Relaxed structures from a DFT study of W on Ga's site near the interface of amorphous Al2O3 on amorphous InGaZnO4

They can include metastable forms and reference structures, such as a clean host or a free molecule. Learned potentials proposed many of the starting structures, and made any amorphous part.

A periodic cell (Al52Ga19In20O158WZn20, charge -4, net moment 1 μB), relaxed in r2SCAN:
270
Lattice="11 0 0 0 11 0 0 0 25.6374" pbc="T T T"
O 7.607 9.437 0.211
O 0.384 9.975 0.169
In 2.615 3.996 0.347
W 8.584 3.953 0.266
O 5.755 7.064 0.595
Zn 7.017 0.252 0.721
Zn 3.644 0.659 0.75
O 5.78 3.312 1.133
In 3.602 7.539 1.108
O 1.436 7.789 1.13
In 9.478 9.161 1.061
Ga 5.656 5.263 1.229
O 8.852 5.562 1.206
In 10.994 6.204 1.198
O 3.804 5.419 1.288
Zn 0.117 3.003 1.504
O 3.428 9.851 1.523
O 0.343 1.079 1.618
O 3.004 2.325 1.609
O 9.121 2.922 1.677
Zn 1.551 9.724 1.823
O 0.891 4.59 2.225
O 5.787 0.454 2.26
O 8.818 10.751 2.318
Ga 5.86 2.264 2.619
O 9.688 7.653 2.579
Ga 10.406 0.387 3.024
O 6.343 5.552 2.97
O 4.219 7.733 3.104
Zn 8.438 6.024 3.157
Ga 2.831 2.186 3.438
O 0.448 9.838 3.456
In 4.325 9.975 3.465
Zn 8.94 2.976 3.66
O 7.289 2.124 3.752
O 1.115 6.853 3.754
O 2.858 0.438 3.941
O 4.591 2.787 3.882
Ga 1.335 4.987 4.005
Ga 10.795 8.105 3.998
O 6.206 9.318 3.977
In 7.376 10.993 4.01
Zn 4.956 4.743 4.178
O 9.419 4.689 4.262
In 5.975 7.334 4.311
O 10.156 1.523 4.421
O 1.578 3.113 4.376
Zn 2.899 7.255 4.449
O 3.169 5.299 4.68
O 7.882 6.88 5.031
Zn 1.678 10.354 5.037
O 3.091 9.031 5.201
O 8.668 10.169 5.449
O 5.927 0.669 5.486
O 6.166 4.176 5.632
Ga 5.501 2.436 5.697
Zn 0.018 3.125 5.675
O 10.636 8.277 5.791
O 0.771 5.053 5.916
In 8.3 4.921 6.042
O 4.977 6.945 6.155
In 9.712 0.669 6.422
O 3.8 2.513 6.547
In 2.631 4.288 6.564
In 8.595 8.314 6.569
O 9.318 2.845 6.693
O 0.796 10.867 6.716
Zn 0.255 6.686 6.79
In 3.945 8.492 7.087
Zn 2.502 1.098 7.21
O 1.216 2.635 7.224
Zn 5.689 5.641 7.441
O 9.385 6.382 7.351
In 6.19 10.961 7.41
O 3.962 10.655 7.484
O 1.796 7.797 7.632
O 6.755 8.935 7.586
Ga 0.774 9.371 7.848
O 5.984 2.086 7.88
O 7.351 4.653 7.935
O 8.227 0.57 7.954
O 4.029 4.703 8.109
In 7.958 2.679 8.438
Ga 4.4 2.867 8.452
O 10.107 8.972 8.544
In 0.196 2.862 8.997
Zn 8.653 5.621 9.033
O 3.209 1.585 9.244
O 4.168 8.623 9.21
O 5.943 6.453 9.313
O 1.778 9.964 9.385
Ga 3.639 10.527 9.383
O 9.436 3.837 9.55
Zn 2.333 7.724 9.624
In 6.464 8.49 9.72
O 10.307 1.151 9.922
O 1.729 3.877 9.901
In 8.5 10.738 9.958
Ga 10.144 7.978 10.146
Ga 4.811 5.349 10.247
O 5.264 10.91 10.19
O 4.779 3.434 10.291
O 8.55 7.041 10.339
O 0.641 6.954 10.411
O 7.665 1.8 10.472
Zn 0.648 10.943 10.617
O 3.277 6.385 10.746
Zn 5.789 1.741 10.793
Ga 2.832 2.696 10.891
O 10.286 9.463 11.345
In 9.237 2.732 11.501
In 1.379 5.266 11.509
O 1.863 1.211 11.556
Zn 7.628 6.214 11.918
O 3.296 9.304 11.875
O 5.505 5.905 12.009
Ga 4.253 7.512 11.959
O 5.838 8.546 12.012
O 10.954 3.705 12.077
Zn 4.957 10.423 12.184
O 2.914 3.942 12.309
O 8.172 4.425 12.368
O 4.973 1.365 12.526
O 10.115 1.198 12.914
Ga 9.888 8.882 13.046
Ga 0.98 1.225 13.139
O 8.33 7.778 13.14
Zn 4.317 4.792 13.21
Ga 2.285 9.018 13.374
O 3.303 7.245 13.507
O 0.583 8.153 13.54
O 0.81 5.444 13.703
Ga 6.703 8.464 13.719
Al 0.059 3.887 13.815
Ga 5.87 2.082 13.888
O 7.709 2.175 13.954
Al 7.907 3.995 14.034
O 1.505 10.679 13.985
O 5.866 3.953 14.143
O 6.331 10.214 14.086
O 1.096 2.574 14.356
O 9.537 9.878 14.543
Al 0.684 6.824 14.709
In 9.281 1.003 14.83
O 9.583 3.779 14.82
O 7.584 5.474 15.032
O 3.102 9.122 15.148
O 5.771 7.508 15.155
O 4.118 5.585 15.322
Al 3.708 7.397 15.305
O 5.355 1.397 15.55
Al 5.845 5.325 15.525
O 10.207 7.107 15.627
Al 1.937 10.33 15.709
Al 6.242 10.859 15.703
O 2.014 6.692 15.822
O 3.094 3.299 15.925
Al 9.843 8.873 15.958
Al 1.415 2.444 16.138
Al 2.527 4.971 16.137
Al 8.619 6.418 16.146
O 7.885 0.202 16.283
O 8.205 8.203 16.34
O 2.231 0.899 16.362
O 10.569 1.809 16.437
O 0.438 9.57 16.437
O 0.75 4.183 16.47
Al 4.584 2.662 16.557
Al 9.904 3.509 16.68
O 5.75 4 16.822
O 5.548 9.657 16.774
Al 6.493 8.074 16.858
O 8.099 2.73 17.207
O 9.006 5.039 17.218
O 6.825 6.271 17.32
O 4.05 7.575 17.299
Al 7.324 4.271 17.593
O 2.728 10.047 17.731
Al 7.928 1.091 17.807
Al 4.223 9.23 17.841
O 2.659 5.134 17.915
O 4.244 1.81 18.03
Al 0.976 9.475 18.15
Al 2.601 0.922 18.218
O 1.553 2.449 18.163
Al 2.802 6.81 18.335
Al 1.167 4.244 18.506
O 10.298 3.395 18.567
O 1.407 7.833 18.574
O 6.499 0.443 18.651
O 6.775 8.408 18.658
O 10.244 9.003 18.71
O 9.35 0.754 18.802
Al 10.917 1.729 18.772
O 0.879 0.12 18.891
O 0.129 5.657 18.877
Al 7.247 6.72 19.101
Al 9.49 4.942 19.234
O 7.509 4.589 19.325
Al 10.726 7.329 19.316
O 8.967 6.727 19.358
Al 5.089 1.35 19.517
O 4.596 9.236 19.618
Al 9.525 10.25 19.718
Al 6.423 9.848 19.767
O 3.315 0.698 19.975
O 3.493 6.709 19.969
O 5.963 6.279 20.242
O 1.864 4.208 20.319
O 5.954 2.671 20.42
O 8.018 10.094 20.517
O 0.475 1.846 20.552
Al 6.138 4.513 20.683
Al 4.909 7.657 20.738
Al 1.044 0.13 20.779
O 2.029 9.61 20.836
O 5.588 0.195 20.884
O 9.793 4.632 20.997
Al 2.969 5.404 21.016
O 0.12 7.343 21.042
Al 3.756 10.234 21.035
O 10.468 10.368 21.15
O 6.297 8.629 21.421
Al 1.342 2.995 21.509
O 4.406 4.489 21.544
Al 6.564 1.499 21.773
Al 1.656 8.081 21.789
Al 0.133 5.675 21.904
O 3.721 8.335 21.978
O 8.246 2.093 22.059
Al 7.626 9.521 22.146
Al 8.741 3.863 22.165
O 7.196 4.756 22.154
O 1.946 6.27 22.16
O 2.769 2.395 22.446
O 1.117 0.342 22.586
O 0.591 4.015 22.691
O 3.928 10.869 22.807
Al 4.216 3.311 22.857
Al 10.656 10.189 22.915
O 7.011 0.004 23.02
O 9.102 9.013 22.999
O 5.677 2.334 23.075
Al 2.563 0.845 23.332
O 10.046 5.931 23.288
O 0.784 8.771 23.282
O 5.107 6.421 23.399
Al 6.638 5.686 23.589
Al 4.212 7.875 23.61
Al 8.686 1.611 23.784
Al 9.371 7.43 23.813
Al 5.394 10.775 23.817
O 9.228 3.421 23.86
O 10.023 0.49 24.122
O 7.646 7.077 24.15
O 5.437 9.05 24.259
Al 10.927 4.158 24.356
O 4.156 3.516 24.597
O 2.894 8.013 24.734
O 6.826 4.444 24.846
O 2.243 0.652 24.999
Al 5.838 2.7 24.985
Al 1.112 8.4 25.032
O 5.262 0.849 25.212
O 7.619 1.906 25.187
O 0.568 2.653 25.19
O 1.08 5.245 25.215
Al 6.643 8.137 25.206
O 10.292 7.716 25.296
Al 0.5 0.824 25.431

A periodic cell (Al52Ga19In20O158WZn20, net moment 1 μB), relaxed in r2SCAN:
270
Lattice="11 0 0 0 11 0 0 0 25.6374" pbc="T T T"
O 7.591 9.451 0.171
O 0.298 9.894 0.183
W 8.433 3.71 0.366
In 2.613 3.979 0.479
O 5.741 7.159 0.636
Zn 6.855 0.132 0.744
Zn 3.521 0.574 0.674
In 9.426 9.076 1.038
Ga 5.714 5.277 1.082
In 3.615 7.537 1.065
O 1.429 7.736 1.117
O 5.775 3.193 1.152
O 9.022 5.335 1.167
O 3.859 5.405 1.291
In 0.036 6.164 1.255
O 2.979 2.221 1.638
Zn 0.11 2.826 1.637
O 3.35 9.827 1.558
O 0.313 0.916 1.683
O 9.071 2.68 1.742
Zn 1.469 9.672 1.816
O 0.919 4.438 2.208
O 5.766 0.282 2.361
O 8.75 10.587 2.426
O 9.642 7.551 2.543
Ga 5.809 2.116 2.586
O 6.401 5.532 2.861
Ga 10.328 0.261 3.088
Zn 8.43 5.904 3.07
O 4.29 7.701 3.076
Ga 2.836 2.042 3.458
O 0.399 9.72 3.476
In 4.245 9.876 3.487
O 1.031 6.699 3.645
Zn 8.88 2.859 3.725
O 7.19 2.048 3.788
O 4.593 2.678 3.887
Zn 4.995 4.698 4.007
Ga 1.318 4.861 4.006
Ga 10.738 7.984 3.985
O 2.87 0.354 4.115
In 7.359 10.898 4.149
O 9.384 4.587 4.266
Zn 2.856 7.114 4.254
In 6.006 7.319 4.323
O 1.612 2.999 4.394
O 10.124 1.441 4.477
O 5.999 9.381 4.465
O 3.196 5.188 4.565
O 7.923 6.879 4.991
Zn 1.589 10.197 5.047
O 2.936 8.825 5.117
Ga 5.667 2.42 5.544
O 6.188 4.206 5.53
O 8.776 10.058 5.463
Zn 0.148 2.963 5.731
O 10.658 8.123 5.779
O 6.54 0.882 5.926
O 0.853 4.94 5.918
In 8.301 4.975 6.005
O 5.032 6.817 6.142
In 2.787 4.102 6.436
In 9.763 0.552 6.492
O 4.096 2.352 6.603
In 8.66 8.242 6.602
O 0.829 10.77 6.744
Zn 0.281 6.553 6.788
In 3.854 8.305 6.945
O 9.658 2.662 6.972
Zn 2.694 0.95 7.141
O 1.474 2.571 7.232
O 4.108 10.412 7.322
Zn 5.656 5.42 7.401
O 9.393 6.312 7.409
O 1.733 7.702 7.634
In 6.324 10.827 7.674
O 7.403 4.449 7.82
O 7.019 8.819 7.792
Ga 0.805 9.317 7.924
O 8.414 0.423 8.132
O 4.012 4.531 8.07
In 8.068 2.559 8.506
O 6.054 1.881 8.633
Ga 4.394 2.725 8.578
O 10.105 9.059 8.646
In 0.241 3.085 8.864
O 3.304 1.193 9.143
Zn 8.507 5.536 9.052
O 4.181 8.336 9.058
Ga 3.851 10.232 9.235
O 5.945 6.133 9.29
O 1.936 9.787 9.377
O 10.915 1.143 9.57
O 9.409 3.816 9.643
Zn 2.262 7.619 9.598
In 6.305 8.171 9.668
O 5.67 10.405 9.828
O 1.733 3.921 10.02
In 9.333 10.91 9.98
Zn 1.615 0.539 10.145
Ga 9.997 7.911 10.168
Ga 4.708 5.29 10.342
O 8.327 7.082 10.254
O 4.566 3.42 10.404
O 0.507 6.942 10.404
Zn 6.091 1.281 10.553
O 8.043 1.498 10.585
O 3.217 6.412 10.774
Ga 2.904 3.008 11.203
O 9.784 9.382 11.335
In 1.265 5.359 11.608
O 2.179 1.417 11.725
In 9.171 2.84 11.701
O 3.395 9.361 11.827
O 5.452 5.932 12.027
Zn 7.538 6.277 11.974
Ga 4.242 7.514 11.981
O 5.909 8.491 11.971
O 5.218 1.229 12.246
O 10.946 3.713 12.17
O 8.135 4.532 12.409
Zn 5.022 10.331 12.372
O 2.856 4.234 12.548
O 10.132 1.121 12.8
Ga 0.955 1.299 13.075
Ga 9.813 8.931 13.129
O 8.322 7.737 13.236
Ga 2.296 9.12 13.313
Zn 4.371 4.902 13.432
O 0.566 8.263 13.435
O 3.267 7.352 13.509
Ga 5.94 2.041 13.687
O 0.637 5.585 13.693
O 7.796 2.192 13.799
Ga 6.711 8.441 13.767
Al 0.007 3.987 13.918
O 1.533 10.763 13.902
O 5.882 3.844 14.025
Al 7.762 4.063 14.066
O 6.277 10.198 14.057
O 0.996 2.601 14.352
O 9.508 9.922 14.628
Al 0.675 6.98 14.675
In 9.313 1.047 14.796
O 9.48 3.857 14.846
O 7.477 5.581 15.042
O 3.136 9.248 15.094
O 5.746 7.617 15.217
O 4.145 5.706 15.347
Al 3.672 7.522 15.319
O 5.325 1.45 15.373
O 10.237 7.235 15.643
Al 1.964 10.453 15.628
Al 6.197 10.932 15.657
O 3.08 3.409 15.841
Al 5.842 5.694 15.827
O 2.005 6.784 15.772
Al 8.668 6.486 16.04
Al 1.409 2.535 16.106
Al 2.5 5.063 16.112
Al 9.851 8.974 16.117
O 7.833 0.295 16.23
O 2.254 1.007 16.301
O 10.539 1.872 16.45
Al 4.606 2.762 16.403
O 0.712 4.267 16.373
O 8.197 8.232 16.357
O 0.507 9.671 16.359
Al 9.848 3.577 16.674
O 5.751 4.101 16.774
O 5.549 9.764 16.791
Al 6.521 8.222 16.921
O 8.074 2.797 17.224
O 8.924 5.138 17.196
O 3.993 7.688 17.296
O 6.641 6.398 17.368
Al 7.287 4.311 17.612
O 2.756 10.181 17.713
Al 7.905 1.147 17.771
Al 4.218 9.331 17.85
O 4.304 1.929 17.917
O 2.612 5.222 17.885
Al 2.649 1.051 18.143
O 1.547 2.539 18.104
Al 1.017 9.588 18.063
Al 2.763 6.895 18.325
O 10.289 3.483 18.517
Al 1.131 4.321 18.481
O 1.388 7.952 18.535
O 10.175 9.08 18.475
O 6.492 0.533 18.658
Al 10.891 1.784 18.677
O 6.76 8.515 18.707
O 0.862 0.184 18.847
O 9.324 0.8 18.756
O 0.1 5.749 18.813
Al 7.213 6.795 19.125
Al 9.46 5.04 19.198
Al 10.706 7.427 19.221
O 7.46 4.746 19.319
O 8.947 6.836 19.335
Al 5.115 1.504 19.452
O 4.58 9.366 19.642
Al 9.492 10.271 19.62
Al 6.402 9.977 19.787
O 3.379 0.872 19.891
O 3.46 6.773 19.953
O 1.813 4.274 20.302
O 5.954 6.411 20.33
O 5.973 2.831 20.396
O 0.427 1.884 20.479
O 8.015 10.152 20.507
Al 0.965 0.175 20.724
Al 6.147 4.651 20.738
Al 4.851 7.771 20.737
O 2.075 9.748 20.836
O 5.627 0.375 20.919
O 9.773 4.683 20.923
O 0.162 7.459 20.934
Al 2.936 5.46 21.006
Al 3.752 10.45 20.958
O 10.453 10.308 21.058
Al 1.268 3.029 21.443
O 6.204 8.784 21.475
O 4.369 4.56 21.593
Al 6.573 1.746 21.732
Al 1.686 8.144 21.742
Al 0.083 5.777 21.764
O 3.632 8.278 21.999
O 1.857 6.268 22.147
Al 7.624 9.559 22.115
O 7.183 4.829 22.245
O 8.244 2.289 22.271
Al 8.865 4.16 22.362
O 0.998 0.404 22.546
O 2.672 2.451 22.453
O 0.418 3.968 22.642
Al 10.625 10.164 22.843
O 3.873 10.942 22.764
Al 4.126 3.357 22.876
O 9.852 6.012 23.015
O 9.074 9.028 22.968
O 7.094 0.062 23.094
O 5.6 2.365 23.099
Al 2.457 0.866 23.293
O 0.775 8.792 23.253
O 5.055 6.442 23.561
Al 4.161 7.902 23.615
Al 8.421 1.258 23.742
Al 6.592 5.725 23.663
Al 5.357 10.824 23.735
Al 9.313 7.443 23.768
O 9.927 0.402 24.124
O 9.217 3.852 24.172
O 7.611 7.108 24.186
O 5.383 9.114 24.231
Al 0.038 3.975 24.329
O 4.05 3.458 24.644
O 2.852 8.034 24.749
O 2.12 0.618 24.962
Al 5.711 2.648 25.003
O 6.671 4.543 25.028
Al 1.063 8.364 24.996
O 5.208 0.803 25.223
O 7.544 1.91 25.162
Al 6.58 8.181 25.163
O 0.364 2.537 25.291
O 1.004 5.115 25.251
O 10.28 7.63 25.252
Al 0.374 0.72 25.434

A periodic cell (Al52Ga19In20O158WZn20, net moment 1 μB), relaxed in r2SCAN:
270
Lattice="11 0 0 0 11 0 0 0 25.6374" pbc="T T T"
O 7.661 9.462 0.028
O 0.283 9.832 0.143
W 8.087 3.707 0.305
In 2.737 4.019 0.536
Zn 3.532 0.59 0.643
O 5.76 7.404 0.712
Zn 6.896 0.083 0.751
In 9.418 8.99 1.005
O 6.122 3.152 1.118
In 3.634 7.647 1.069
O 1.474 7.75 1.091
O 7.774 5.353 1.173
O 3.996 5.48 1.264
In 0.186 6.152 1.316
Ga 5.85 5.654 1.37
O 3.332 9.864 1.543
Zn 0.113 2.756 1.649
O 9.063 2.886 1.636
O 0.294 0.834 1.68
O 3.083 2.242 1.657
Zn 1.449 9.717 1.8
O 0.954 4.372 2.209
O 5.77 0.266 2.347
O 8.719 10.5 2.387
O 9.64 7.371 2.464
Ga 5.871 2.103 2.592
Ga 10.29 0.172 3.081
O 4.265 7.753 3.1
O 6.253 5.695 3.194
Zn 8.325 5.925 3.193
O 0.359 9.633 3.447
Ga 2.858 2.038 3.484
In 4.215 9.895 3.497
O 1.025 6.648 3.573
O 7.287 2 3.735
Zn 8.949 2.855 3.683
O 4.639 2.652 3.893
Ga 1.303 4.824 4.037
Ga 10.704 7.9 3.962
O 2.807 0.335 4.098
In 7.348 10.883 4.146
O 9.368 4.612 4.218
Zn 4.951 4.684 4.207
Zn 2.836 7.118 4.244
O 10.153 1.409 4.415
O 1.622 2.978 4.436
In 5.975 7.398 4.503
O 3.147 5.197 4.62
O 5.932 9.442 4.56
Zn 1.525 10.159 5.044
O 7.92 6.872 5.095
O 2.888 8.809 5.148
O 8.777 10.035 5.441
Ga 5.613 2.388 5.618
O 6.19 4.139 5.641
Zn 0.126 2.966 5.779
O 10.669 8.09 5.751
O 6.531 0.875 5.92
O 0.812 4.937 5.926
In 8.368 4.883 6.064
O 4.964 6.793 6.23
In 9.715 0.588 6.431
In 2.739 4.121 6.508
O 4.015 2.341 6.62
In 8.691 8.229 6.636
O 9.442 2.753 6.756
Zn 0.292 6.558 6.827
O 0.81 10.789 6.753
In 3.791 8.311 6.986
Zn 2.633 0.941 7.163
O 1.391 2.596 7.299
O 4.099 10.416 7.344
O 9.432 6.3 7.45
Zn 5.673 5.409 7.454
O 1.707 7.715 7.679
In 6.321 10.822 7.672
O 7.04 8.833 7.816
O 7.407 4.488 7.9
Ga 0.791 9.345 7.952
O 8.433 0.454 8.117
O 4.01 4.516 8.114
In 8.069 2.575 8.493
O 6.045 1.883 8.608
Ga 4.379 2.714 8.605
O 10.096 9.066 8.677
In 0.3 3.12 9.005
Zn 8.546 5.553 9.087
O 4.169 8.351 9.096
O 3.282 1.203 9.155
O 5.932 6.158 9.326
Ga 3.851 10.246 9.254
O 1.927 9.802 9.4
O 9.436 3.808 9.64
Zn 2.261 7.643 9.646
O 10.905 1.175 9.652
In 6.307 8.187 9.68
O 5.664 10.424 9.854
In 9.323 10.908 9.973
O 1.818 3.956 10.078
Zn 1.611 0.54 10.174
Ga 10.007 7.924 10.211
O 8.339 7.09 10.286
O 4.606 3.411 10.441
Ga 4.714 5.286 10.358
Zn 6.093 1.308 10.548
O 0.521 6.956 10.453
O 8.04 1.51 10.577
O 3.226 6.409 10.802
Ga 2.956 3.009 11.264
O 9.795 9.401 11.367
O 2.201 1.423 11.74
In 9.184 2.83 11.701
In 1.308 5.385 11.654
O 3.413 9.348 11.826
Zn 7.552 6.275 11.982
Ga 4.264 7.511 11.99
O 5.929 8.489 11.978
O 5.468 5.931 12.05
O 5.212 1.236 12.245
O 10.966 3.719 12.164
Zn 5.047 10.332 12.342
O 8.153 4.526 12.408
O 2.871 4.227 12.611
O 10.139 1.125 12.811
Ga 0.961 1.298 13.069
Ga 9.83 8.943 13.162
O 8.349 7.732 13.266
Ga 2.31 9.105 13.303
Zn 4.398 4.913 13.445
O 3.272 7.339 13.512
O 0.582 8.261 13.454
Ga 5.95 2.04 13.679
O 0.638 5.59 13.722
O 7.803 2.184 13.791
Ga 6.734 8.445 13.764
Al 0.024 3.982 13.914
O 1.561 10.761 13.871
O 5.9 3.841 14.04
O 6.299 10.202 14.044
Al 7.779 4.051 14.061
O 1.002 2.59 14.353
Al 0.689 6.989 14.703
O 9.536 9.926 14.67
In 9.323 1.045 14.797
O 9.496 3.831 14.838
O 7.503 5.571 15.037
O 3.171 9.249 15.083
O 5.758 7.607 15.204
Al 3.689 7.52 15.314
O 5.333 1.446 15.363
O 4.157 5.704 15.356
Al 2.002 10.468 15.582
Al 6.207 10.93 15.641
O 10.269 7.25 15.693
O 3.098 3.408 15.831
Al 5.859 5.685 15.806
O 2.026 6.785 15.794
Al 8.686 6.502 16.018
Al 1.436 2.535 16.097
Al 2.512 5.056 16.113
O 7.836 0.307 16.218
Al 9.877 8.992 16.186
O 2.291 1.01 16.283
O 8.198 8.234 16.337
O 0.569 9.677 16.317
Al 4.629 2.766 16.384
O 0.729 4.264 16.355
O 10.568 1.863 16.472
Al 9.877 3.579 16.654
O 5.77 4.099 16.762
O 5.566 9.758 16.773
Al 6.528 8.211 16.895
O 8.098 2.807 17.208
O 8.96 5.147 17.173
O 6.662 6.383 17.349
O 4.012 7.68 17.297
Al 7.312 4.326 17.576
O 2.808 10.205 17.717
Al 7.906 1.159 17.752
Al 4.248 9.323 17.841
O 4.337 1.948 17.906
O 2.622 5.199 17.893
Al 1.083 9.61 18.005
Al 2.691 1.068 18.123
O 1.572 2.533 18.089
Al 2.766 6.882 18.303
O 10.156 9.096 18.334
O 10.32 3.493 18.494
Al 1.142 4.3 18.495
O 1.404 7.971 18.484
O 6.502 0.528 18.641
Al 10.897 1.77 18.613
O 9.323 0.797 18.727
O 6.748 8.501 18.683
O 0.865 0.168 18.81
O 0.141 5.772 18.796
Al 9.483 5.059 19.127
Al 7.223 6.791 19.099
Al 10.717 7.461 19.11
O 7.509 4.753 19.284
O 8.968 6.862 19.273
Al 5.146 1.513 19.438
O 4.584 9.356 19.636
Al 9.498 10.258 19.558
Al 6.405 9.963 19.764
O 3.402 0.904 19.875
O 3.438 6.739 19.946
O 1.757 4.222 20.342
O 5.957 6.381 20.298
O 0.389 1.849 20.427
O 6.034 2.824 20.386
O 8.03 10.112 20.462
Al 0.961 0.158 20.68
Al 6.241 4.633 20.713
Al 4.846 7.742 20.711
O 9.85 4.743 20.842
O 0.157 7.589 20.833
O 2.108 9.753 20.799
O 5.643 0.363 20.897
Al 3.77 10.487 20.924
Al 2.915 5.408 20.994
O 10.458 10.267 20.999
O 6.21 8.749 21.44
Al 1.107 3 21.473
O 4.366 4.539 21.617
Al 0.004 5.965 21.579
Al 6.623 1.732 21.725
Al 1.718 8.16 21.694
O 3.617 8.209 21.982
O 1.756 6.225 22.071
Al 7.638 9.513 22.071
O 7.322 4.835 22.165
O 8.288 2.305 22.329
Al 9.08 4.15 22.368
O 0.995 0.362 22.495
O 2.551 2.496 22.492
O 10.994 3.602 22.705
O 3.848 10.954 22.732
Al 10.635 10.105 22.787
Al 4.083 3.304 22.858
O 9.885 5.978 22.945
O 9.078 8.944 22.923
O 7.125 0.045 23.019
O 5.532 2.242 23.044
O 0.785 8.746 23.213
Al 2.419 0.862 23.278
Al 6.609 5.653 23.58
O 5.118 6.481 23.588
Al 4.189 7.918 23.596
Al 8.463 1.161 23.709
Al 5.365 10.878 23.676
Al 9.319 7.375 23.765
O 9.956 0.307 24.067
O 5.412 9.15 24.148
O 7.631 7.013 24.204
Al 0.03 3.887 24.417
O 9.198 4.014 24.448
O 4.018 3.36 24.638
O 6.585 4.271 24.692
O 2.875 8.043 24.719
O 2.097 0.601 24.949
Al 5.691 2.62 24.932
Al 1.083 8.338 24.965
O 7.633 1.796 25.14
Al 6.605 8.198 25.071
O 5.231 0.796 25.207
O 10.316 7.516 25.238
O 0.254 2.443 25.337
O 1.065 5.03 25.253
Al 0.345 0.649 25.417
